First-principles data

amorphous InGaZnO_x (In/Ga/Zn molar ratio 1/3/6), O atom (bonded to 2 Ga and 2 Zn at 1.87 to 2.33 Å), pristine structure from quench run 6 by r2SCAN with semicore states (remark: such values missed their lab check; a learned potential made the glass) => C_Q(¹⁷O) -3.06 MHz